With DFT (PBEsol), we obtain for trigonal Cd5MgSSe5 [P3m1, No. 156] an electron effective mass of 0.08 m_e.

Calculations on trigonal discandium carbide (Sc2C) [P-3m1, No. 164] (-2.25% equibiaxial strain in (0001), other strain components zero) with DFT-LDA yield a density of states within about 0.2 eV of the Fermi level of 0.852 states/eV per atom, a mean Fermi velocity of 2.184 10⁵ m/s, an energy relative to the unstrained cell of 13.52 meV/atom and a mean in-plane stress, positive in tension of -6.474 GPa.

Calculations on Nb2CSe2 [R-3m] (started as C2/m) with vdW-DF3-opt2 yield a volume of 17.3 Å³/atom.

Calculations on trigonal HfSn2S2Se4 [P3m1, No. 156] with rev-vdW-DF2 yield a bulk modulus of 33 GPa.

With MACE-MPA-0 (machine-learned potential), we obtain for rhombohedral GaScO3 [R3m, No. 160] (remark: doubtful: the cell is unstable against strain in DFT) an elastic constant C11 of 221.6 GPa, an elastic constant C12 of 218.9 GPa, an elastic constant C13 of 64.21 GPa, an elastic constant C33 of 238.8 GPa and an elastic constant C44 of 45.62 GPa.

Calculations on V2FeNi5 [Cmmm] with r2SCAN meta-GGA (remark: doubtful) yield a magnetic moment of 0.23 μB/atom.

Calculations on trigonal Sn2WMoSe8 [P3m1, No. 156] (under +4.5% shear between [0001] and [1-100]) with rev-vdW-DF2 yield a theoretical band gap of 0.00 eV.

Calculations on USi3 [Pm-3m] (+0.5% biaxial strain in the (001) plane) with HSE06 hybrid DFT yield a lowest optical phonon at the zone centre (negative if imaginary) of 187.3 cm⁻¹.

With r2SCAN meta-GGA, we obtain for rhombohedral HfWTi3C5 [R3m, No. 160] (P = 6 GPa) a density of states within about 0.2 eV of the Fermi level of 0.214 states/eV per atom.

With r2SCAN meta-GGA, we obtain for tetragonal hafnium silicate (HfSiO4) [I41/amd, No. 141] (remark: doubtful: the k-points may have missed a band edge, or a crossing of bands) an electron effective mass of 4.78 m_e.

Calculations on rhombohedral Ag3Mn3VSe8 [R-3m, No. 166] with DFT (PBEsol) yield a magnetic moment of 0.87 μB/atom.

Calculations on Mg2Hg6S5Se3 [P3m1] (+2.4% biaxial strain in the (11-20) plane) with HSE06 hybrid DFT yield a theoretical band gap of 0.24 eV.

Calculations on CaLaY2Te4 [P2/m] (+1.6% uniaxial strain along [001], other dimensions held) with r²SCAN+SOC yield a density of states within about 0.2 eV of the Fermi level of 0.537 states/eV per atom.

With GW (G0W0 from r²SCAN), we obtain for monoclinic W2Mo2Se3Te5 [Cm, No. 8] a theoretical smallest direct gap of 1.465 eV.

With CHGNet 0.3.0 (machine-learned potential), we obtain for zinc-blende cobalt mononitride (+2% equibiaxial strain in (110), other strain components zero) an energy relative to the unstrained cell of 7.305 meV/atom and a mean in-plane stress, positive in tension of 5.745 GPa.

Calculations on C18H12N4 [P-1] (at 1.5 GPa) with DD-r²SCANH yield a theoretical smallest direct gap of 2.694 eV.

With DFT (PBEsol), we obtain for A15 niobium-tin [Pm-3n, No. 223] a density of states within about 0.2 eV of the Fermi level of 1.492 states/eV per atom.

Calculations on tetragonal PuGa [I4/mmm, No. 139] with DFT-LDA (remark: doubtful: it relaxed to a cell whose proportions differ from the given one's by over 8%) yield a magnetic moment of 2.49 μB/atom.

Calculations on TaNbNiAl5 [Pmm2] with DFT (PBEsol) yield a formation energy of -0.32 eV/atom.

With PET-OMat-S (machine-learned potential), we obtain for trigonal Pt2Ga2Sn [P-3m1, No. 164] a lowest optical phonon at the zone centre (negative if imaginary) of 66.92 cm⁻¹.

With PET-MAD-S 1.6 (machine-learned potential), we obtain for orthorhombic NbV2Si [Ama2, No. 40] a formation energy of -0.44 eV/atom.

With M06-HF, we obtain for triclinic C14H4S12 [P-1, No. 2] (under uniaxial strain of +3% in the [010] direction) (remark: doubtful: the cells may differ in a second way, such as a distortion that only some of them made, so their differences needn't come from the stated change) a theoretical smallest direct gap of 7.138 eV.

With evGW0@r²SCAN, we obtain for chalcopyrite silver gallium sulfide [I-42d, No. 122] ((100) biaxial strain, ε = -0.8%) a theoretical smallest direct gap of 2.428 eV. In experiments on unstrained AgGaS2 (I-42d), the band gap is 2.7 eV.

Calculations on tetragonal strontium orthostannate (Sr2SnO4) [P42/ncm, No. 138] (under uniaxial strain of +0.5% in the [001] direction) with rigid-ion Morse (force field) (remark: doubtful) yield a volume of 15.1 Å³/atom.

Calculations on monoclinic C5Cl3MnO5Sn [P21/c, No. 14] ((001) biaxial strain, ε = -1%) with r2SCAN meta-GGA yield an electron effective mass of 1.89 m_e.

With PET-MAD-S 1.6+D3(BJ) (machine-learned potential), we obtain for monoclinic Ca5MgTe5S [Cm, No. 8] ((100) biaxial strain, ε = +0.75%) a volume of 29.5 Å³/atom.

Calculations on stannite copper cadmium germanium selenide [I-42m, No. 121] ((001) biaxial strain, ε = -1%) with DFT (PBEsol) (remark: doubtful) yield a mean in-plane stress, positive in tension of -0.614 GPa.

Calculations on cubic Cu7Ge [Fm-3m, No. 225] with DFT (PBEsol) yield a formation energy of -0.02 eV/atom.

Calculations on MgPt5Al4 [P4/mmm] with DFT-LDA yield a volume of 14.3 Å³/atom.

Calculations on trigonal Mo2SSeTe2 [P3m1, No. 156] with GW (G0W0 from r²SCAN) yield a theoretical smallest direct gap of 1.357 eV.

With DFT (PBEsol), we obtain for tetragonal MgZn2WN4 [I-42m, No. 121] a volume of 12.3 Å³/atom.

Calculations on cubic silicon tetrachloride (SiCl4) [I-43m, No. 217] (P = 0.5 GPa) with DD-r²SCANH yield an onset of strong absorption (10 per μm) of 10.61 eV, an extinction coefficient at 589 nm of 0.000 and an extinction coefficient at 193 nm of 0.000.